VRh$_{6}$Pt in P4/mmm, no. 123
functional: r2SCAN
ρλ figure of merit along the worst transport axis: 6.56 ×10⁻¹⁶ Ω m²